Simulation summary

When La₄SeSO₁₂ (C2, no. 5) is calculated with PBEsol, the volume per atom is 13.8 Å³/atom.

We ran PBE on the (0001) surface of Sc2O3 (R-3c) (7.1 Å film) and found that its EA is 3.61 eV.

When the (010) surface of ZrTi3N4 (C2/m) (7.7 Å film) is calculated with PBE, the average nearest-neighbor distance is 2.036 Å, the geometric slab thickness excluding atomic radii is 6.138 Å and the shortest interatomic contact is 1.949 Å.

We ran PBE on the (100) surface of Ga4AlN5 (I-4) (10.6 Å film) (remark: doubtful: it includes the strain energy of another functional's geometry) and found that its γ_surf is 3.30 J/m^2.